compound	space group	method	remark	formation energy referenced to the I4/mmm phases of VPd$_{3}$ and VCu$_{3}$ [meV/atom]
VCuPd2	F222	r²SCAN	doubtful: the cell and its end members may not have kept one structure	-69.65
orthorhombic V$_{2}$Cu$_{5}$Pd	#21	MACE-MPA-0 (machine-learned potential)	not the ground state; doubtful: the cell and its end members may not have kept one structure	-20.07